Q: What does r2SCAN+rVV10 with HSE06 band edges give for Tl(0001) on BaWO4(101) (scheelite structure)?
A: The electron barrier is 2.40 eV.

Task: estimate the r2SCAN+rVV10 with HSE06 band edges result for the tetragonal HgCdTe2(001) [zincblende (100)]/hexagonal cadmium sulfide (10-10) heterojunction.
Answer: valence offset (film less substrate) 0.93 eV and conduction offset (film less substrate) -0.83 eV

Task: estimate the a dielectric-dependent hybrid + spin-orbit coupling result for the junction between BaHfxSn1−xO3 (x = 0.25) and barium stannate (substrate: BaHf0.25Sn0.75O3(001)).
Answer: hole barrier from the first layer into the second -0.026 eV, computed first layer's gap 4.521 eV and computed second layer's gap 2.965 eV

Task: estimate the r2SCAN+rVV10 result for rhombohedral zinc metatitanate (10-14) on rhombohedral LaSb5O12(10-14).
Answer: work of separation 0.97 J/m², shortest distance across 1.99 Å and interface dipole -0.29 eV

Q: What does r2SCAN+rVV10 give for monoclinic gallium(III) selenide (010) on trigonal CaMg2Sb2(0001)?
A: The work of separation is 0.77 J/m², the shortest distance across is 2.56 Å and the interface dipole is 0.91 eV.

Q: What does r2SCAN with HSE06 band edges give for the interface between RhIn and germanium(110) (remark: this method failed its lab check)?
A: The electron barrier is 0.59 eV and the hole barrier is 0.06 eV.

Q: What does r2SCAN+rVV10 with HSE06 band edges give for P-4m2 AlInAs2(112) [zincblende (110)] on Pmc21 AlInN2(100) [wurtzite (11-20)]?
A: The valence offset (film less substrate) is 1.09 eV and the conduction offset (film less substrate) is -0.02 eV.

Q: What does r2SCAN+rVV10 give for tetragonal strontium molybdate (001) on tetragonal strontium peroxide (001)?
A: The work of separation is 0.47 J/m², the shortest distance across is 2.50 Å and the interface dipole is 0.39 eV.

Q: What does r2SCAN+rVV10 give for TiAl(101) on YAlO3(100) (orthorhombic perovskite structure)?
A: The spacing is 1.71 Å.

Q: What does r2SCAN with HSE06 band edges give for the interface between rhodium dioxide and AlGaN2(000-1) (remark: this method failed its lab check)?
A: The electron barrier is 4.04 eV and the hole barrier is 0.14 eV.

Q: What does HSE06 + spin-orbit coupling give for MgS/Zn0.625Cd0.375S on ZnSe(001)?
A: The electron barrier from the first layer into the second is -0.848 eV, the hole barrier from the first layer into the second is -1.057 eV, the computed first layer's gap is 4.539 eV and the computed second layer's gap is 2.634 eV.

Task: estimate the r2SCAN+rVV10 result for orthorhombic magnesium dititanate (001) on orthorhombic AgCu2PS4(010).
Answer: work of separation 0.41 J/m², shortest distance across 1.95 Å and interface dipole -0.64 eV

Task: estimate the r2SCAN+rVV10 result for C2/m Pt3Si(110) on Cmc21 Si2N2O(110).
Answer: shortest distance across 1.73 Å and interface dipole -0.24 eV

Task: estimate the r2SCAN+rVV10 result for F-43m CuCl(110) on F-43m GaP(110).
Answer: work of separation 1.17 J/m², shortest distance across 2.17 Å and interface dipole -0.18 eV

Q: What does r2SCAN give for As in place of Si at the interface of PdSi(001) on Si(111) (0.65×10¹⁴ per cm²) (remark: the reference site may not be converged; an idealized interface; this method failed its lab check)?
A: The segregation energy (from the interior of Si) is -0.57 eV and the segregation energy (from the interior of PdSi) is -0.81 eV.

Task: estimate the r2SCAN result for CoSi2(001)/Si(001) interface with 1/2 ML of Co and Bi substituted for Si (1.69 x 10^14 cm^-2) (remark: the contact is strongly strained; the reference site may not be converged; an idealized interface; this method failed its lab check).
Answer: segregation energy (from the interior of Si) -1.05 eV, segregation energy (from the interior of CoSi2) -2.41 eV and partition energy (inside CoSi2 less inside Si) 1.36 eV

Task: estimate the a dielectric-dependent hybrid + spin-orbit coupling result for the junction between potassium tantalate and NaTaxNb1−xO3 (x = 0.5) (substrate: KTa0.25Nb0.75O3(001)) (remark: this method failed a lab check: barrier for electrons).
Answer: electron barrier from the first layer into the second -0.078 eV

Q: What does r2SCAN give for substitutional Mg on Ge or Si sites at the Si/Si0.75Ge0.25(001) heterointerface (1.66 x 10^14 cm^-2) (remark: the alloy is an ordered stand-in)?
A: The energy relative to the main interface site (in place of Si, in the first atomic layer of Si0.75Ge0.25) is 0.08 eV and the energy relative to the main interface site (in place of Si, in the interior of Si) is 0.26 eV.

Q: What does r2SCAN+rVV10 give for orthorhombic Pd3Te2(010) on tetragonal HfSiS(001)?
A: The work of separation is 0.85 J/m², the shortest distance across is 2.33 Å and the contact potential is -0.01 eV.

Q: What does HSE06 with r2SCAN's spin-orbit shift give for MoTeSe/hafnium diselenide bilayer?
A: The computed lower sheet's gap is 1.132 eV and the computed upper sheet's gap is 1.592 eV.

Task: estimate the r2SCAN+rVV10 result for monoclinic titanium monoxide (20-1) on hexagonal InGaO3(10-10) (remark: this method failed a lab check: work of separation).
Answer: work of separation 2.04 J/m²

Q: What does r2SCAN with HSE06 band edges give for the a-ZrO2/crystalline molybdenum interface, interfacial oxygen 2 nm⁻² (remark: a learned potential made the glass; doubtful)?
A: The hole barrier is 3.767 eV.

Q: What does r2SCAN+rVV10 give for hexagonal Mo2GaC(0001) on cubic potassium hexafluorosilicate (110)?
A: The shortest distance across is 2.22 Å and the interface dipole is 1.86 eV.

Q: What does dielectric-dependent PBE0 give for amorphous Al0.8Si0.2O1.37N0.15 on GaAs (remark: a learned potential made the glass; this method failed its lab check)?
A: The computed insulator gap is 7.020 eV.